Computed values

Ta4Pt5Ge5 (P1, No. 1), point defect Si_Ge (9-fold site), 1/10 substitution
functional: r²SCAN
lattice constant a: 6.024 Å
lattice constant b: 7.337 Å
lattice constant c: 7.338 Å
mean distance from the doped site to its 9 nearest neighbours: 2.814 Å
change in volume per atom: -0.394 %

Mn2PdAu3 (Cmmm, No. 65), point defect V_Au (q = 0) (next to 4 Au, 6 Mn and 2 Pd), simulation box of 36 atoms
functional: r²SCAN
density of states within about 0.4 eV of the Fermi level: 0.379 states/eV per atom
net spin moment of the cell: 0.000 μB
largest spin moment on one atom: 4.396 μB